HSE06 predicts that tetragonal Y2SiCrO8 (space group I-4) (pressurized to 4 GPa) has a photon energy at which the absorption coefficient reaches 10 μm⁻¹ of 2.283 eV, a power reflection coefficient at 589 nm of 21.71 %, a refractive index at 589 nm of 2.737, an absorption index k at 589 nm of 0.136, a refractive index at 193 nm of 1.893 and an absorption index k at 193 nm of 0.740. LDA gives monoclinic C2H4N4 (space group P21/c) (pressurized to 1 GPa) a calculated E_g (direct) of 4.704 eV. r²SCAN gives monoclinic AgScS2O8 (space group C2/m) a ⟨d⟩ from the Sc site to its 6 NNs of 2.093 Å. MACE-MPA-0 (machine-learned potential) predicts that tetragonal LaIr2Zn2 (space group I4/mmm) has an atomic volume of 19.3 Å³ per atom. PBEsol gives MnAuSe4 (space group P2/m) (spins parallel) a net magnetic moment μ of 0.33 μB per atom. PBEsol+DMFT gives Ag3Mn3VTe8 (space group R-3m) a maximum long-time d-shell magnetic moment in the paramagnetic phase of 3.646 Bohr magnetons and a maximum equal-time d-shell moment of 3.783 Bohr magnetons. PBE0 gives monoclinic Pb3SnSe4 (space group C2/m) (pressurized to 2 GPa) a calculated E_g (direct) of 0.798 eV. r²SCAN gives monoclinic TlInTe (space group C2/m) a theoretical density of 7.290 g cm⁻³, a mean NN distance of 3.117 Å, a unit cell dimension a of 13.27 Å, a unit-cell parameter b of 4.604 Å, a unit-cell parameter c of 8.405 Å and a conventional unit-cell parameter β of 127.6 degrees.